DFT results

Pb2ZnSSe2 [Cmc2_1] by r²SCAN+rVV10 => calculated direct band gap 1.795 eV
NaGaTe2 [I4/mcm] by PBEsol (remark: doubtful: the gap is so narrow that the bands may be crossed or inverted) => calculated direct band gap 0.217 eV